DFT results

* YSc<sub>2</sub>Al in P4/mmm, neutral Al-on-Y antisite defect, 32-atom cell, from the pure elements: BEEF-vdW energy of formation -0.09 eV
* RuAgBi2O6 in R3, neutral H interstitial, 30-atom cell, from the pure elements: r²SCAN+rVV10 energy of formation -0.46 eV